- KSrP (F-43m, cubic): DFT-PBEsol VRH shear modulus G 14.64 GPa, VRH Young's modulus 37.72 GPa, elastic stiffness coefficient c11 57.77 GPa, elastic stiffness coefficient c12 15.62 GPa, elastic stiffness coefficient c44 11.43 GPa
- lanthanum orthoantimonate (I41/a, tetragonal): MACE-MPA-0 (machine-learned potential) VRH shear modulus G 25.88 GPa, VRH Young's modulus 72.27 GPa, elastic stiffness coefficient c11 185.5 GPa, elastic stiffness coefficient c12 113.2 GPa, elastic stiffness coefficient c13 75.94 GPa, elastic stiffness coefficient c33 157.7 GPa
- MgO (P42/mnm): DFT (r2SCAN) highest Gamma-point phonon wavenumber of the calculated cell 625.5 cm⁻¹
- Cd2Pb2SSe3 (P3m1): HSE12 (remark: without LO-TO splitting) highest phonon wavenumber at q = 0 (without LO–TO splitting) 216 cm⁻¹
- K2BrCl (Cmmm): HSE06+BSE electron–hole binding energy of the lowest direct excitonic state 1.609 eV, optical gap (lowest bright exciton) 3.909 eV, index of refraction at 589 nm (excitons included) 1.610
- YAlIn2N4 (P-42m, tetragonal): DFT-PBEsol mean atomic volume 14.6 Å³/atom
- V4AgCuC2 (P-6m2, hexagonal): PET-MAD-S 1.6 (machine-learned potential) (remark: without LO-TO splitting) highest phonon wavenumber at q = 0 (without LO–TO splitting) 719 cm⁻¹
- Sc3S4 (I4/mmm, tetragonal), ε_biax = -1.6% in the (100) plane: r2SCAN+D3(BJ) mean atomic volume 18.8 Å³/atom
- BaZrWO6 (P312): DFT (r2SCAN) electron effective mass 2.31 m_0
- Li3Tl (Fm-3m, cubic): DFT (r2SCAN) DOS within ~0.2 eV of E_F 0.364 states/eV per atom, mean carrier speed at the Fermi energy 9.092 10⁵ m/s
- NiPdIn4 (P4/mmm, tetragonal): MACE-MPA-0 (machine-learned potential) mean atomic volume 21.5 Å³/atom
- LaNiGa3 (I-4m2): hybrid DFT (HSE06) lowest q = 0 optical phonon frequency ν_opt (minus sign if imaginary) 36.43 cm⁻¹
- TiRhPtIn (I-4m2, tetragonal): DFT (r2SCAN) room-temperature resistivity 23.0 uOhm cm
- NiAsS4 (C2/m): rVV10 bulk modulus B 44 GPa
- Ta2Nb2CN (P3m1, trigonal): AM05 computed electronic band gap 0.00 eV
- CaZnGa2Al (I-4m2, tetragonal), ε_biax = -1.5% in the (001) plane: DFT (r2SCAN) lattice constant a 4.097 Å, unit-cell edge length c 11.11 Å, D_calc 4.845 g cm⁻³, average nearest-neighbor distance 2.643 Å, minimum first-shell distance around Zn 2.564 Å, largest Zn–ligand distance in the first coordination shell 2.564 Å